Computed values

Compound, Method, Remark, Result
C2/m AlWO4(20-1) on Fm-3m PbS(110), r2SCAN+rVV10, -, work of separation 0.464 J/m²; shortest distance across 2.41 Å; interface dipole 0.790 eV
SmSF (001) (P4/nmm)/ZnO (11-20) (P6_3mc) interface, r2SCAN+rVV10, -, work of separation 1.65 J/m²; shortest distance across 2.27 Å; interface dipole 0.837 eV
Na (110) (Im-3m)/LaGa2 (10-11) (P6/mmm) interface, r2SCAN+rVV10, -, work of separation 0.908 J/m²; shortest distance across 3.04 Å; contact potential -0.776 eV
Sb (0001)/SrF2 (111) stack, r2SCAN+rVV10, this method failed a lab check: a work of adhesion's change between two substrates, work of separation 0.210 J/m²; work of adhesion (at most twice the metal's surface energy) 0.210 J/m²; contact angle 108 degrees
Fm-3m ScB12(100) on Fm-3m LaBi(100), r2SCAN+rVV10, -, work of separation 1.47 J/m²; shortest distance across 2.37 Å; contact potential 1.26 eV
GaN (110) (F-43m)/CaPtF6 (12-32) (R-3) interface, r2SCAN+rVV10, -, work of separation 1.21 J/m²; shortest distance across 1.84 Å; interface dipole 0.0463 eV
"Pm-3m ScF3(110) on Pm-3m BaSnO3(100), fit 3", r2SCAN+rVV10, -, work of separation 0.883 J/m²; shortest distance across 2.02 Å; interface dipole 2.75 eV
Zr5Te4 (110) (I4/m)/NaMgF3 (101) (Pnma) interface, r2SCAN+rVV10, this method failed a lab check: work of separation, work of separation 0.527 J/m²
F-43m InP(110) on F-43m GaAs(110), r2SCAN+rVV10, -, work of separation 1.74 J/m²; shortest distance across 2.35 Å; interface dipole -0.0527 eV
ScPt (110) (Pm-3m)/AlGaN2 (010) (Pmc2_1) [wurtzite (10-10)] interface, r2SCAN+rVV10, this method failed a lab check: work of separation, work of separation 2.17 J/m²
V (100) (Im-3m)/NbO (100) (Pm-3m) interface, r2SCAN+rVV10, -, work of separation 5.86 J/m²; shortest distance across 2.08 Å; contact potential 0.451 eV
Mo5Si3 (101) (I4/mcm)/CdP2 (010) (Pna2_1) interface, r2SCAN+rVV10, this method failed a lab check: work of separation, work of separation 2.05 J/m²
Rh2P (100) (Fm-3m)/TiB (001) (Pnma) interface, r2SCAN+rVV10, -, work of separation 5.33 J/m²; shortest distance across 2.13 Å; contact potential 1.07 eV
LiGa (100) (Fd-3m)/BiCuS2 (001) (Pnma) interface, r2SCAN+rVV10, this method failed a lab check: work of separation, work of separation 1.43 J/m²
"NiS (11-20) (R3m)/MgF2 (100) (P4_2/mnm) interface, coincidence cell 2", r2SCAN+rVV10, this method failed a lab check: work of separation, work of separation 0.232 J/m²
CdS (10-10) (P6_3mc)/BaHBr (101) (P4/nmm) interface, r2SCAN+rVV10, -, work of separation 0.428 J/m²; shortest distance across 1.87 Å; interface dipole 0.875 eV
Sn (101) (I4_1/amd)/PbTi3O7 (001) (P2_1/m) interface, r2SCAN+rVV10, this method failed a lab check: work of separation, work of separation 0.603 J/m²
LaAlO3 (110) (Pm-3m)/ZrO2 (110) (Fm-3m) interface, r2SCAN+rVV10, -, work of separation 1.97 J/m²; shortest distance across 2.10 Å; interface dipole 0.579 eV
AcBr3 (10-10) (P6_3/m)/MoTe2 (0001) (P6_3/mmc) interface, r2SCAN+rVV10, -, work of separation 0.167 J/m²; shortest distance across 3.52 Å; interface dipole -0.0147 eV
Ba2CaWO6 (112) (I4/m)/La2O3 (110) (Ia-3) interface, r2SCAN+rVV10, -, work of separation 1.34 J/m²; shortest distance across 2.27 Å; interface dipole 0.794 eV
"GdNbO4 (010) (C2/c)/CaO2 (001) (I4/mmm) interface, coincidence cell 2", r2SCAN+rVV10, -, work of separation 0.699 J/m²; shortest distance across 2.33 Å; interface dipole 0.00956 eV
Ni(111) on Ta-ended TaN(0001) (ε-TaN structure), r2SCAN+rVV10, -, work of separation 5.57 J/m²; work of adhesion (at most twice the metal's surface energy) 4.94 J/m²; contact angle 0 degrees; spacing 1.87 Å
Fm-3m NaF(100) on F-43m GaSb(110), r2SCAN+rVV10, -, work of separation 0.161 J/m²; shortest distance across 3.21 Å; interface dipole -0.116 eV
Ni3Sn4 (100) (C2/m)/Ru (10-10) (P6_3/mmc) interface, r2SCAN+rVV10, -, work of separation 3.76 J/m²; shortest distance across 2.32 Å; contact potential -0.533 eV
Pd (111) (Fm-3m)/Sr3V2O8 (0001) (R-3m) interface, r2SCAN+rVV10, this method failed a lab check: work of separation, work of separation 0.841 J/m²
ZnS (100) (F-43m)/SrO2 (001) (I4/mmm) interface, r2SCAN+rVV10, -, work of separation 0.449 J/m²; shortest distance across 2.14 Å; interface dipole 1.42 eV
CuAl2 (110) (I4/mcm)/Pd7Se4 (010) (P2_12_12) interface, r2SCAN+rVV10, -, work of separation 3.38 J/m²; shortest distance across 2.38 Å; contact potential -0.118 eV
LaRu2 (110) (Fd-3m)/InAs (110) (F-43m) interface, r2SCAN+rVV10, this method failed a lab check: work of separation, work of separation 2.28 J/m²
"CuBS2 (110) (I-42d)/WSe2 (0001) (P6_3/mmc) interface, coincidence cell 2", r2SCAN+rVV10, -, work of separation 0.280 J/m²; shortest distance across 3.32 Å; interface dipole -0.0466 eV
"In (110) (I4/mmm)/HfSiS (001) (P4/nmm) interface, coincidence cell 2", r2SCAN+rVV10, -, work of separation 0.448 J/m²; shortest distance across 2.95 Å; contact potential -0.698 eV
YOF (0001) (R-3m)/SnSb2Te4 (0001) (R-3m) interface, r2SCAN+rVV10, -, work of separation 0.235 J/m²; shortest distance across 3.18 Å; interface dipole 0.0157 eV
Ca3SnO (100) (Pm-3m)/ZnWO4 (010) (P2/c) interface, r2SCAN+rVV10, -, work of separation 1.25 J/m²; shortest distance across 1.95 Å; interface dipole -2.04 eV